DFT results

r2SCAN run on Tl2Pb2Zr2TaNbO12 (No. 6) finished: density ρ = 8.75 g/cc, energy relative to the most stable decomposition products = 28 meV per atom, cohesive energy per atom = 6.04 eV/atom
r²SCAN+rVV10 run on VS (Cmcm) finished: density ρ = 4.38 g/cc, energy relative to the most stable decomposition products = 64 meV per atom, cohesive energy per atom = 5.28 eV/atom [experimental value: VS (phase not stated): density 4.89 g/cm³ (specific gravity)]
PBE0 run on Ra6TmAc(BO3)6 (No. 148) finished: density ρ = 6.95 g/cc, energy relative to the most stable decomposition products = 11 meV per atom
r2SCAN run on Mg6P3N (Ia-3) finished: density ρ = 2.21 g/cc, energy relative to the most stable decomposition products = 119 meV per atom, cohesive energy per atom = 3.26 eV/atom